First-principles data

[scalar-relativistic r2SCAN] an isolated pair of neutral Al and Se atoms, lowest electronic state found, spin-unrestricted: ⟨S**2⟩ at r = 1.2 Å = 0.76, ⟨S**2⟩ at r = 1.3 Å = 0.76, ⟨S**2⟩ at r = 1.4 Å = 0.75, ⟨S**2⟩ at r = 1.5 Å = 0.75, ⟨S**2⟩ at r = 1.6 Å = 0.76, ⟨S**2⟩ at r = 1.8 Å = 0.76